Simulation summary

According to PBEsol, iridium solute on a ruthenium site at an edge ⟨a⟩ dislocation on the basal plane of Ru (P6_3/mmc, #194) (dislocation with 1/3⟨11-20⟩ Burgers vector on the (0001) slip plane, line parallel to ⟨1-100⟩, supercell length 9.3 Å per defect along the line) (remark: the same calculation in r2SCAN missed its lab check in other metals) has a dislocation binding energy Eb (Eb > 0 means attraction) of 0.06 eV. At the HSE06 on r²SCAN geometries level, silicon interstitial at the 90-degree C-core basal-plane Shockley partial in SiC (P6_3mc, #186) (4H polytype, Burgers vector 1/3⟨1-100⟩, line along ⟨11-20⟩, glide plane (0001), core structure: glide set, with the double-period reconstruction, one defect per 12.3 Å of line) (remark: the same calculation in r2SCAN missed its lab check in Si) shows a binding energy to the dislocation (positive = attractive) at a Fermi level 0.49 eV above the VBM of 4.37 eV and a binding energy to the dislocation (positive = attractive) at a Fermi level 2.91 eV above the VBM of 7.44 eV. According to dielectric-dependent r²SCAN hybrid on r²SCAN geometries, Te on As's site at the Ga core of the 30° Shockley partial in GaAs (F-43m) (Burgers vector 1/6⟨112⟩, line along ⟨110⟩, glide plane (111), core structure: glide set, with its core atoms paired along the line, one defect per 16.0 Å of line) (remark: the same calculation in r2SCAN missed its lab check in Si; includes the potential of a charged line, which depends on the cell) has a binding energy to the dislocation in charge state +1 (positive = attractive) of 0.44 eV. According to HSE06 on r²SCAN geometries, interstitial H at the threading screw (c-type) dislocation in GaN (P63mc) (Burgers vector [0001], line along [0001], lowest core structure found, one defect per 10.4 Å of line) (remark: the same calculation in r2SCAN missed its lab check in Si) has a binding energy to the dislocation in charge state +1 (positive = attractive) of 2.10 eV and a binding energy to the dislocation in charge state -1 (positive = attractive) of 3.44 eV. At the r2SCAN level, substitutional In on the Si site at the 90° Shockley partial dislocation in Si (Fd-3m, #227) (Burgers vector 1/6⟨112⟩, line along ⟨110⟩, glide plane (111), core structure: glide set, with the double-period reconstruction, one defect per 15.4 Å of line) (remark: this method missed its lab check) shows a binding energy to the dislocation in charge state -1 (positive = attractive) of 0.75 eV and a binding energy to the dislocation in charge state 0 (positive = attractive) of 0.69 eV. At the RPBE on PBEsol geometries level, Au on Ir's site at the 1/2⟨110⟩ 60° dislocation in Ir (Fm-3m) (Burgers vector 1/2⟨110⟩, line along ⟨110⟩, glide plane (111), one defect per 8.1 Å of line) (remark: the same calculation in r2SCAN missed its lab check in other metals) shows a dislocation binding energy Eb (Eb > 0 means attraction) of 0.77 eV. At the PBEsol level, Ru on Cu's site at the 1/2⟨110⟩ 60° dislocation in Cu (Fm-3m) (Burgers vector 1/2⟨110⟩, line along ⟨110⟩, glide plane (111), one defect per 7.6 Å of line) (remark: the same calculation in r2SCAN missed its lab check) shows a dislocation binding energy Eb (Eb > 0 means attraction) of 0.08 eV. At the r²SCAN on PBEsol geometries level, Al-site Y impurity at the edge dislocation (b = 1/2⟨110⟩) in Al (Fm-3m, #225) (slip vector 1/2⟨110⟩ on (111), line sense along ⟨112⟩, one defect per 9.8 Å of dislocation length) (remark: this method missed its lab check) shows a dislocation binding energy Eb (Eb > 0 means attraction) of 1.18 eV. At the r²SCAN on PBEsol geometries level, W_i at the pure screw dislocation, b = (1/2)⟨111⟩, in W (Im-3m, #229) (slip vector 1/2⟨111⟩, line sense along ⟨111⟩, one defect per 8.2 Å of dislocation length) (remark: this method missed its lab check; may not be converged with the cell's size) shows a dislocation binding energy Eb (Eb > 0 means attraction) of 3.57 eV. At the PBEsol level, Mo-site Pd impurity at the edge dislocation (b = 1/2⟨111⟩) in Mo (Im-3m, #229) (slip vector 1/2⟨111⟩ on (110), line sense along ⟨112⟩, one defect per 7.7 Å of dislocation length) (remark: the same calculation in r2SCAN missed its lab check in other metals) shows a dislocation binding energy Eb (Eb > 0 means attraction) of 0.98 eV. According to dielectric-dependent r²SCAN hybrid on r²SCAN geometries, interstitial H at the 90° Shockley partial in Ge (Fd-3m) (Burgers vector 1/6⟨112⟩, line along ⟨110⟩, glide plane (111), core structure: glide set, with the double-period reconstruction, one defect per 16.1 Å of line) (remark: the same calculation in r2SCAN missed its lab check in Si; an electronic state is unsure) has a defect–dislocation binding energy at midgap EF, q = -1 at the core and q = +1 in the bulk, positive for attraction of 0.54 eV.